- HZO in Pc, Sc_Hf, polar orthorhombic phase, Hf and Zr in alternate (001) planes, charge 0, spin 1/2, about C1 symmetry, nucleus: Sc with 7 O at 2.11 to 2.32 Å, part of the defect, 2.16 Å from the atom with the most spin: DD-PBE0 on HSE06 geometries (remark: not checked against measurements; a lower, rearranged state exists) quadrupole coupling eQVzz/h of ⁴⁵Sc 9.02 MHz